Simulation summary

At the HSE06 level, substitutional N on an O site with added H near the amorphous Al2O3/amorphous InGaZn4O7 interface (6.4 Å from interface 1 on the amorphous InGaZn4O7 side) (remark: one site in one model; includes a wider rearrangement of the stack; its depth differs with its charge; not checked against measurements) shows a binding energy (positive if bound) relative to interstitial H 6.9 Å into the amorphous InGaZn4O7, Fermi level at mid-gap of amorphous InGaZn4O7 of -0.21 eV.